ordered ZnS₀.₈Se₀.₂ [I4̄] by Stillinger-Weber (force field) → elastic constant C44 31.28 GPa, Poisson's ratio (Hill average) 0.339, longitudinal speed of sound in a polycrystal 5.201 km/s, transverse speed of sound in a polycrystal 2.569 km/s, elastic Debye temperature 313.3 K
CaMg₂P₂ [P3̄m1] by PET-MAD-S 1.6 (machine-learned potential) → elastic constant C44 48.54 GPa, highest zone-centre vibration of the computed cell 330.9 cm⁻¹, Poisson's ratio (Hill average) 0.180, longitudinal speed of sound in a polycrystal 7.107 km/s, transverse speed of sound in a polycrystal 4.441 km/s, elastic Debye temperature 523.6 K
MgNb2B6 [P6/mmm] by PET-OMat-S (machine-learned potential) → elastic constant C44 196.0 GPa, Poisson's ratio (Hill average) 0.162, longitudinal speed of sound in a polycrystal 9.294 km/s, transverse speed of sound in a polycrystal 5.904 km/s, elastic Debye temperature 918.9 K
VAu₃ [P4/mmm] by PET-MAD-S 1.6 (machine-learned potential) (remark: not the ground state) → elastic constant C44 32.08 GPa, Poisson's ratio (Hill average) 0.386, longitudinal speed of sound in a polycrystal 3.349 km/s, transverse speed of sound in a polycrystal 1.445 km/s, elastic Debye temperature 190.5 K